Mn diffusion along the Σ7 (21-30)[0001] symmetric tilt grain boundary in hcp Ru | r2SCAN (remark: this method missed its lab check) | ΔE_seg (reference: most stable solute site in bulk Ru, negative = segregation favored): -0.72 eV